Calculated properties

[r²SCAN] scandium gallium nitride Sc4GaN3 (No. 194): net spin moment = 0.00 μB/atom
[r²SCAN+rVV10 with HSE06 band edges] I-42d SiO2(110) on P63mc CdBr2(0001) [4H polytype], fit 2: valence band offset ΔE_v (positive if lower in the substrate) = -1.63 eV, conduction band offset ΔE_c (positive if lower in the substrate) = 2.31 eV
[r²SCAN+rVV10] TmTl (110) on top of HfS2 (0001): shortest interfacial contact distance = 2.60 Å, interface dipole Δ = -1.33 eV
[r²SCAN+rVV10] P-6m2 LiPd(10-10) on Ibam Ba2ZnAs2(010), fit 3 (remark: this method failed a lab check: work of separation): ideal work of separation = 1.50 J m⁻²
[r²SCAN+rVV10 with HSE06 band edges] P-3m1 BaMg2Sb2(0001) on P4mm PbTiO3(100): valence band offset ΔE_v (positive if lower in the substrate) = 2.41 eV, conduction band offset ΔE_c (positive if lower in the substrate) = 0.720 eV
[r²SCAN+rVV10 with HSE06 band edges] monolayer W0.5Mo0.5Se2 stacked on monolayer antimonene: conduction band offset ΔE_c (positive if lower in the bottom layer) = -0.239 eV
[r²SCAN+rVV10] Fm-3m SrS(100) on Fdd2 Sr3As4(110): ideal work of separation = 0.561 J m⁻², shortest interfacial contact distance = 2.98 Å, interface dipole Δ = -0.416 eV
[r²SCAN+rVV10] CuPd (110) in contact with HfSiO4 (100) (zircon type) (remark: this method failed a lab check: a work of adhesion's change between two substrates): ideal work of separation = 1.00 J m⁻², adhesion work (no more than twice the surface energy of the metal) = 1.00 J m⁻², equilibrium contact angle = 119 degrees
[r²SCAN+rVV10] RbTmS2 (10-14) on top of WSe2 (0001): ideal work of separation = 0.326 J m⁻², shortest interfacial contact distance = 3.50 Å, interface dipole Δ = -0.318 eV
[r²SCAN+rVV10] Zr5NbC3 (C2/m): work of adhesion W_ad on MgO(001) (r2SCAN+rVV10) = 1.32 J m⁻²
[r²SCAN+rVV10 with HSE06 band edges] GaP (110)/HfSiO4 (101) heterointerface, coincidence cell 2: valence band offset ΔE_v (positive if lower in the substrate) = 1.91 eV, conduction band offset ΔE_c (positive if lower in the substrate) = -3.17 eV
[r²SCAN+rVV10] V3Sb (111) on top of hexagonal MoTe2 (0001) (remark: this method failed a lab check: work of separation): ideal work of separation = 1.56 J m⁻²
[r²SCAN+rVV10 with HSE06 band edges] Fm-3m SrO(100) on P4/nmm CaHBr(001): valence band offset ΔE_v (positive if lower in the substrate) = 2.48 eV, conduction band offset ΔE_c (positive if lower in the substrate) = 2.10 eV
[r²SCAN+rVV10] ZrS3 (001) on top of trigonal GeO2 (10-11), coincidence cell 2: ideal work of separation = 0.310 J m⁻²
[r²SCAN+rVV10] Fd-3m Lu2Sn2O7(110) on Pm-3m BaSnO3(110): ideal work of separation = 1.48 J m⁻², shortest interfacial contact distance = 2.01 Å, interface dipole Δ = -0.579 eV
[r²SCAN+rVV10 with HSE06 band edges] monolayer WTe2 stacked on monolayer HfSSe (remark: unreliable, as it has next to no gap; this method failed a lab check: barrier for holes): valence band offset ΔE_v (positive if lower in the top layer) = -1.37 eV